* CH3GeNO in Pnma, No. 62: TASK m_e* 2.09 m₀
* MgTl2CdF6 in P4/mmm, at 3 GPa: HSE06 hybrid DFT m_e* 0.46 m₀
* rubidium lithium copper arsenide RbLiCuAs in P21/m, No. 11, +3% biaxial strain in the (001) plane: DFT (PBEsol) m_e* 0.29 m₀
* InGaSSe, sheet: DFT-LDA m_e* 0.30 m₀
* MgCd3Zn2Se6 in Cm, -1.5% biaxial strain in the (001) plane, other dimensions held: AK13 m_e* 0.23 m₀
* K2TeO2F4 in I4/m, No. 87, on the lattice of Rb2TeO2F4: HLE16 m_e* 2.41 m₀
* scandium indium aluminum nitride Sc2In2AlN5 in R-3m, No. 166, R-3m order with 25% unlike pairs: DFT (PBEsol) m_e* 0.60 m₀
* lithium calcium silver chloride LiCa2AgCl6 in R3, No. 146, at 1 GPa: r2SCAN meta-GGA m_e* 0.53 m₀
* SnPbMg2Se2Te2 in P3m1, No. 156, -3% biaxial strain in the (0001) plane: TASK m_e* 0.46 m₀
* potassium iron selenide KFeSe2 in C2/c, No. 15, +1.5% biaxial strain in the (001) plane, other dimensions held: DFT (PBEsol) (remark: doubtful) m_e* 2.25 m₀
* zinc-blende CdS: mTASK m_e* 0.22 m₀; vs measured: CdS (P63mc): electron mass 0.21 m_e (average weighted mass)
* MgBeZn2S4 in I-42m: HSE06 hybrid DFT m_e* 0.25 m₀
* hafnium molybdenum selenide HfMo2Se8 in P-3m1, No. 164: r²SCAN+D3(BJ) (remark: doubtful) m_e* 0.76 m₀
* C4Cl6Ge2O4Ru in P21/c, No. 14, at 3 GPa: rVV10 (remark: doubtful) m_e* 3.23 m₀
* Ga2AlB2N5 in Imm2, No. 44, +1.8% shear strain between [010] and [001]: DFT (PBEsol) (remark: doubtful: two programs disagree under PBEsol) m_e* 0.46 m₀
* Sr5Se2S2Te in Immm, No. 71: GAM (remark: doubtful) m_e* 0.45 m₀
* sodium barium cobalt hydride NaBaCoH6 in F-43m, No. 216: rSCAN m_e* 0.98 m₀
* Li2ThAs2 in P-3m1: LDA+SOC m_e* 0.47 m₀
* SrCaS2O8 in R-3, No. 148, -0.8% uniaxial strain along [0001]: HSE06 hybrid DFT m_e* 0.48 m₀
* magnesium tin fluoride MgSnF6 in P-31c, No. 163: MVS m_e* 0.66 m₀
* strontium lead oxide SrPbO2 in P-3m1, No. 164: r2SCAN meta-GGA m_e* 0.53 m₀
* ZrTi3O8 in Pm: SG4 m_e* 3.64 m₀
* cesium copper phosphide CsCu2P in I41/amd, No. 141: WC m_e* 0.37 m₀
* C6Br4F8N2O6 in P-1, No. 2: HSE06+D3(BJ) (remark: doubtful) m_e* 5.94 m₀
* 4H-SiC in P63mc, +1.2% shear strain between [1-100] and [0001]: r2SCAN meta-GGA (remark: doubtful) m_e* 0.35 m₀; vs measured: unstrained SiC (4H, P63mc): electron mass 0.36 m_e (300 K)
* GaAl4N5 in Imm2: r2SCAN meta-GGA (remark: doubtful) m_e* 0.38 m₀
* silver palladium mercury chloride Ag2PdHg2Cl8 in C2/m, No. 12: r²SCAN+rVV10 m_e* 1.65 m₀
* indium scandium oxide InScO3 in R3m, No. 160: LAK m_e* 0.32 m₀
* In3AlP3As in P3m1, No. 156: r2SCAN meta-GGA m_e* 0.10 m₀
* Li2SiSe3 in Cc, No. 9: DFT (PBEsol) (remark: doubtful) m_e* 0.37 m₀
* zinc molybdenum oxide Zn2MoO4 in C2/c, No. 15, +2.4% uniaxial strain along [010]: r2SCAN meta-GGA (remark: doubtful) m_e* 0.58 m₀
* Sr2BiTaO6 in Fm-3m: MS0 m_e* 0.57 m₀